Calculations on the Mo monomer on Cu(111) with a quarter of the first-layer atoms replaced by Cr with DFT (PBEsol) (remark: the same calculation in r2SCAN+rVV10 missed its lab check on metal adatoms; functionals disagree on its spin; the added element's arrangement is assumed) yield an energy of adsorption from the free atom (negative for stable adsorption) of -4.895 eV.